DFT-r2SCAN predicts that the (001) surface of CaMg4Pd2 [P42/mnm] (8.8 Å film) has a mean NN distance of 2.700 Å, a height difference between the highest and lowest nuclei in the film of 6.636 Å and a smallest interatomic separation of 2.607 Å.

DFT-PBEsol gives a film with its surfaces parallel to the (100) planes of Co3PtPd2 (~11 Å thick, indexed on the ordered crystal's axes, outermost Pd replaced by Ni) a mean NN distance of 2.430 Å, a thickness d from the bottommost to the topmost atom of 8.757 Å and a nearest-neighbour distance from a substitution site to the rest of the slab of 2.320 Å.

DFT-r2SCAN predicts that the (100) surface of ZrCoSi [P4/nmm] (13.0 Å film) has a mean NN distance of 2.416 Å, a height difference between the highest and lowest nuclei in the film of 11.44 Å and a smallest interatomic separation of 2.237 Å.

DFT-r2SCAN gives the (110) surface of CoNiCu3 [I4mm] (3.5 Å thick) a mean NN distance of 2.414 Å, a height difference between the highest and lowest nuclei in the film of 1.734 Å and a smallest interatomic separation of 2.350 Å.

DFT-PBEsol gives the (100) surface of Hf2Rh2Au [P4/mbm] (11.0 Å thick) a mean NN distance of 2.687 Å, a height difference between the highest and lowest nuclei in the film of 10.02 Å and a smallest interatomic separation of 2.604 Å.

DFT-r2SCAN predicts that the (110) surface of ScHfCoZn [P4mm] (6.7 Å thick) has a mean NN distance of 2.687 Å, a height difference between the highest and lowest nuclei in the film of 4.774 Å and a smallest interatomic separation of 2.532 Å.

DFT-r2SCAN gives the (11-20) surface of MgYPt4Al2 [R-3m] (8.6 Å film) a mean NN distance of 2.589 Å, a height difference between the highest and lowest nuclei in the film of 7.200 Å and a smallest interatomic separation of 2.493 Å.

DFT-r2SCAN predicts that the (110) surface of Hf5Te4 [I4/m] (15.0 Å thick) has a mean NN distance of 2.890 Å, a height difference between the highest and lowest nuclei in the film of 12.71 Å and a smallest interatomic separation of 2.864 Å.

DFT-r2SCAN gives the (010) surface of TaNbN [P21/m] (9.3 Å film) a mean NN distance of 2.105 Å, a height difference between the highest and lowest nuclei in the film of 7.696 Å and a smallest interatomic separation of 2.024 Å.

DFT-HSE06 predicts that the (11-20) surface of YAgS2 [P3m1] (4.0 Å thick) has a mean NN distance of 2.524 Å, a height difference between the highest and lowest nuclei in the film of 2.497 Å and a smallest interatomic separation of 2.472 Å.

DFT-PBEsol gives a film with its surfaces parallel to the (10-10) planes of MgPdGa (~8 Å thick, indexed on the ordered crystal's axes, outermost Ga replaced by In) a mean NN distance of 2.620 Å, a thickness d from the bottommost to the topmost atom of 7.216 Å and a nearest-neighbour distance from a substitution site to the rest of the slab of 2.724 Å.

DFT-r2SCAN gives the (001) surface of IrAl2 [Cmcm] (7.1 Å film) a mean NN distance of 2.441 Å, a height difference between the highest and lowest nuclei in the film of 5.000 Å and a smallest interatomic separation of 2.370 Å.

r2SCAN+D3(BJ) predicts that an atomically thin sheet of MoReSe4 [Cm] (1-layer-thick film) has a mean NN distance of 2.508 Å, a thickness d from the bottommost to the topmost atom of 3.539 Å, a unit-cell parameter a of 3.235 Å and a b lattice parameter of 5.767 Å.

DFT-PBEsol gives the (110) surface of MgSn2 [C2/m] (6.1 Å thick) a mean NN distance of 2.930 Å, a height difference between the highest and lowest nuclei in the film of 4.586 Å and a smallest interatomic separation of 2.902 Å.

DFT-r2SCAN gives the (110) surface of Y3PSb2 [I4/mmm] (11.9 Å thick) a mean NN distance of 2.890 Å, a height difference between the highest and lowest nuclei in the film of 9.539 Å and a smallest interatomic separation of 2.773 Å.

DFT-r2SCAN predicts that the (010) surface of Co2AgCu2Al5 [Cm] (4.0 Å film) has a mean NN distance of 2.413 Å, a height difference between the highest and lowest nuclei in the film of 3.164 Å and a smallest interatomic separation of 2.292 Å.